[r2SCAN meta-GGA] amorphous InGaZnO4, O atom (bonded to 1 In and 2 Zn; 3.79 Å from the defect) at interstitial H (charge +1; as a hydroxyl; nearest metals In at 2.5 Å, Ga at 2.5 Å, Zn at 2.5 Å, In at 2.5 Å and In at 3.0 Å) (remark: not checked against measurements; a learned potential made the glass; without the cell's charged background, about 0.2 eV higher per unit of positive charge; with the core hole its sign may differ): ΔE_B(O 1s, initial state) with respect to the pristine-film O average = -0.46 eV, ΔE_B(O 1s, initial state) with respect to the same site in the defect-free cell = 0.30 eV